{"compound": "WTi2VC4 (010)", "space_group": "#12", "system": "7.5 Å film", "method": "r²SCAN", "mean distance to the closest neighbouring atom [Å]": 2.044, "film thickness (nucleus to nucleus) [Å]": 6.122, "minimum interatomic distance [Å]": 1.929}
{"compound": "SrAg5In (100)", "space_group": "#119", "system": "7.2 Å film", "method": "r²SCAN", "mean distance to the closest neighbouring atom [Å]": 2.835, "film thickness (nucleus to nucleus) [Å]": 6.174, "minimum interatomic distance [Å]": 2.766}